DFT results

- Ca3In3Sn2 (Cmcm), (010) surface, 11.6 Å film: r2SCAN work function Φ 3.09 eV
- Al<sub>6</sub>NiZn<sub>2</sub>(10-10) surface (P-62m), 11.9 Å thick: HSE12s work function Φ 4.45 eV
- BaIn(001) surface (Cmcm), 11.0 Å thick: LDA work function Φ 2.74 eV
- Ca3Ag3As2Sb (P-62m), (10-10) surface, 18.7 Å film: PBEsol work function Φ 2.31 eV
- CuPd<sub>2</sub>Zr(100) surface (Pmmn), 9.1 Å thick: r2SCAN work function Φ 4.35 eV
- Bi<sub>2</sub>Ge<sub>2</sub>Se<sub>5</sub>, Br<sub>Se</sub> (next to 3 Bi) in a sheet, 5% Br-doped: TASK (remark: doubtful: the cells may differ in a second way, such as a distortion that only some of them made, so their differences needn't come from the stated change) work function Φ 3.78 eV
- MnTa<sub>2</sub>(001) surface (I4/mmm), 19.3 Å thick: r2SCAN+rVV10 work function Φ 4.50 eV
- Sn<sub>2</sub>SrZn(010) surface (P2<sub>1</sub>/m), 4.5 Å thick: BEEF-vdW work function Φ 4.15 eV
- fcc Pd(311) surface, 10.5 Å thick: r2SCAN work function Φ 4.87 eV [experimental value: Pd (Fm-3m): work function 5.12 eV (given as minus the chemical potential of the bulk metal)]
- HfNb2C3 (P-3m1), (10-10) surface, 5.5 Å film: LDA work function Φ 4.54 eV
- AgBPdPt(11-20) surface (R3m), 9.2 Å thick: PBEsol work function Φ 4.78 eV
- L21 Fe<sub>2</sub>SiTi(110) surface, 6.0 Å thick: r2SCAN+rVV10 (remark: doubtful) work function Φ 4.51 eV